## SrLa$_{2}$Ag (110) (space group P4mm), film 8.0 angstroms in thickness
HSE03 results
E$_{vac}$ − E$_{F}$: 2.68 eV

## Ba2Au5Ga (space group I4mm), (100) surface, 13.0 Å film
HSE12 results
remark: doubtful: the cells may differ in a second way, such as a distortion that only some of them made, so their differences needn't come from the stated change
E$_{vac}$ − E$_{F}$: 3.76 eV

## PdNiCu (110) (space group I4mm), film 7.5 angstroms in thickness
r2SCAN results
E$_{vac}$ − E$_{F}$: 4.74 eV

## V$_{2}$CrMn (110) (space group Fm$\bar{3}$m), film 8.1 angstroms in thickness
vdW-DF2 results
E$_{vac}$ − E$_{F}$: 4.96 eV